Computed values

crystal & case & functional & atomic spin population (Voronoi partitioning) [electrons] \\
\hline
elemental silicon & $\mathrm{Ru_{i}}$, charge -1, spin 1/2, about D2d symmetry, nucleus: Si with 4 Si at 2.35 to 2.36 Å, 5.94 Å from the atom with the most spin, mean of 4 alike & PBEsol on HSE06 geometries & 0.000 \\